the reaction MoCp2* → Mo(Cp)* + (Cp)* on Mo(321)
functional: rev-vdW-DF2
remark: the barrier may be too low, as DFT didn't follow the whole path
stretched Mo-C bond length in the TS geometry (bond breaking): 3.16 Å
imaginary frequency of the transition state (magnitude, rigid slab): 41 cm^-1
total net Bader charge of the adsorbed species in the TS geometry: -1.88 e
ZPE correction to the forward barrier: -0.07 eV

amorphous multicomponent oxide with In, Ga and Zn cations in a mole ratio of 2:1:1, O atom (bonded to 2 In and 1 Ga; to 3 In and 1 Ga without the defect; 2.47 Å from the defect) at an O vacancy holding one H (charge +1; as H on metal; the missing O was bonded to 2 In and 1 Ga; nearest metals In at 2.1 Å, In at 2.4 Å, Zn at 2.6 Å, Ga at 2.7 Å and Zn at 3.1 Å)
functional: LAK on r2SCAN geometries
remark: such values missed their lab check; a learned potential made the glass
¹⁷O quadrupole coupling C_Q (eQV_zz/h): -4.15 MHz

Mg and Ti co-doped wurtzite Al0.75Sc0.25N (8.33% and 8.33% of cation sites, respectively), no applied stress, one SQS realization with cell contents Al28Sc12Ti4Mg4N48
functional: HSE
remark: not checked against measurements
a-axis lattice constant: 3.270 Å
lattice parameter c: 4.979 Å

pristine Ru(0001), reaction Hf(NMe2)4 → Hf(NMe2)3* + NMe2* (Hf(NMe2)4 = tetrakis(dimethylamido)hafnium) at a full inhibitor layer of acetylacetone (enol) (bound by Hacac → C5H7O2* + ½ H2; 2.5 per nm²), 1.57 nm² supercell, gas pressure 10 Pa
functional: transition-state theory on r2SCAN+rVV10
remark: not checked against measurements; from a constrained structure, not a true saddle; the inhibitors move aside, over an unknown barrier; with estimated vibrations
log10 of the pre-exponential factor for the reaction from the adsorbed state in s⁻¹ at 250 °C: 8.6
lg(k/s⁻¹) for the reaction starting from the adsorbed state, 250 °C: -5.3

gaseous LaCp, name: (cyclopentadienyl)lanthanum
functional: B2GP-PLYP-D3(BJ)//ωB97X-D3(BJ)
remark: not checked against measurements; spin-contaminated
anion VDE: 0.53 eV

amorphous In-Ga-Zn oxide (In:Ga:Zn = 1:3:2), H atom (neighbours In at 1.82 Å (which has 4 O); nearest O at 2.70 and 2.73 Å) at interstitial H (charge -1; as H on metal; nearest metals In at 1.8 Å, Ga at 2.7 Å, Ga at 2.7 Å, Zn at 2.8 Å and Zn at 2.9 Å)
functional: LAK on r2SCAN geometries
remark: such values missed their lab check, which had only other elements; a learned potential made the glass; usually not the lowest form at this charge
²H QCC (C_Q): 0.047 MHz
electric field gradient asymmetry parameter: 0.00

gas-phase reaction Bi(OiPr)3 + H2O → Bi(OH)(OiPr)2 + iPrOH
functional: PBE0-D3(BJ)
remark: not checked against measurements
heat of reaction at 298 K (ΔH, negative if exothermic): 4.5 kJ mol⁻¹
entropy of reaction at 298 K and 1 bar: 55 J/(mol K)

AlH(CH3)2F(a) → AlH(CH3)F(a) + CH3(a) at the Al-terminated Al3Ta(110) surface
functional: optB88-vdW//rev-vdW-DF2
remark: the same calculation in rev-vdW-DF2 missed its lab check
activation energy (Ea) relative to the adsorbed reactant state: 0.97 eV

Ba3Rh4Ge16 (I4/mmm), r2SCAN structure
functional: r2SCAN + Boltzmann transport with a constant relaxation time
remark: this method missed its lab check on Hall coefficients for a constant mean free path
initial slope dρ_H/dB of the ordinary Hall resistivity for B ∥ a at 295 K (negative if electron-like): 1.72 ×10⁻¹⁰ m³/C
initial slope dρ_H/dB of the ordinary Hall resistivity at 295 K for B ∥ c (negative if electron-like): 3.70 ×10⁻¹⁰ m³/C
directionally averaged low-field Hall coefficient R0 at T = 295 K: 2.38 ×10⁻¹⁰ m³/C

the gas-phase reaction [Ag(NEtMe)]2 → 2 Ag(NEtMe)
functional: PBE0-D3(BJ)
remark: not checked against measurements
dissociation enthalpy at 298 K: 192.2 kJ mol⁻¹
entropy of reaction at 298 K and 1 bar: 202 J/(mol K)

Co (P6_3/mmc, no. 194), N interstitial at a basal ⟨a⟩ edge dislocation, b = 1/3⟨11-20⟩, line direction ⟨1-100⟩, slip plane (0001), one defect per 8.7 Å of dislocation line
functional: r2SCAN on RPBE geometries
remark: this method missed its lab check in other metals; this method wrongly puts fcc cobalt below hcp
binding energy to the dislocation (positive = attractive): 0.18 eV

reaction MoBr* → Mo* + Br* on Mo/N-terminated β-Mo2N(001)
functional: optB88-vdW//rev-vdW-DF2
remark: this method puts whole depositions too far uphill
ΔE of reaction with adsorbates at infinite separation: 0.20 eV